At the r2SCAN level, Zr4SiC2 [P63/mmc] shows a ρ of 5.92 g/cm³, an E_compound − E_competing phases of 179 meV/atom, a crystal binding energy relative to isolated atoms of 6.86 eV/atom and a DOS(EF) of 0.43 per eV per atom.
According to r2SCAN, CdAl4As4Se [R3m] has a mean atomic volume of 23.9 Å³ per atom.